Compound, Space group, expt., Theory, Result
B2CTi2, No. 187, -, r²SCAN, net spin moment 0.00 μ_B/atom
AsClSi, No. 31, -, rev-vdW-DF2, enthalpy of formation -0.57 eV/atom
YZr2, No. 63, -, r²SCAN, enthalpy of formation 0.07 eV/atom
Li2IrGa, F-43m, -, "r2SCAN, from the Fermi surface", directionally averaged Drude plasma energy 6.74 eV
osmium tetraphosphide, No. 12, "OsP4 (r, CdP4 type, P21/c): band gap 0.4 eV (powder, 300 to 500 K, thermal gap, twice the resistivity activation energy, resistivity vs temperature)", HSE, calculated Eg 0.00 eV
indium orthoborate, No. 155, -, r²SCAN, "optical dielectric constant 3.44; lowest optic-mode frequency ω_opt,min 177 cm^-1; highest zone-centre phonon wavenumber with the longitudinal-optical (LO) correction 1379 cm^-1; total hyperbolic bandwidth 353 cm^-1"
NiP4Si3, No. 215, -, "HSE06, on the structure from r2SCAN", ε∞ (HSE06) 13.98
CuNaS3Zr, No. 63, -, r2SCAN+rVV10, frequency of the lowest Γ-point optical mode 60 cm^-1; highest zone-centre phonon wavenumber with the longitudinal-optical (LO) correction 344 cm^-1; mean infrared-active phonon frequency 109 cm^-1